HSE06 hybrid DFT run on diamond cubic Si, tin-vacancy complex (v_Si–Sn_Si), charge -1, spin 1/2, about C2h symmetry, nucleus: Si with 4 Si at 2.36 to 2.39 Å, 3.93 Å from the atom with the most spin, mean of 4 alike (remark: sensitive to the k-mesh; the isotropic part lacks core polarization) finished: eigenvalue of A(²⁹Si) closest to zero = -6.86 MHz, ²⁹Si hyperfine parameter A_2 (principal values ordered by magnitude) = -7.06 MHz, largest-magnitude principal value of the ²⁹Si hyperfine tensor = -12.0 MHz